Simulation summary

Q: What does transition-state theory on r2SCAN+rVV10 give for the reaction O-Si(NCO)3* + H2O → O-Si(NCO)2(OH)* + HNCO (co-reactant's ligand exchange; following O-H* + Si(NCO)4 → O-Si(NCO)3* + HNCO; the grafted Si is bonded to one O of the surface) on SiO2 (amorphous, OH coverage 4.1 nm⁻²) (1.45 nm² surface cell) (remark: this method missed its lab check on barriers; a higher saddle may lie on the way; one patch of a glass that a learned potential made)?
A: The log10 surface reaction rate constant (s⁻¹, from the adsorbed state, 300 °C) is 5.1 and the log10 surface reaction rate constant (s⁻¹, from the adsorbed state, 400 °C) is 5.9.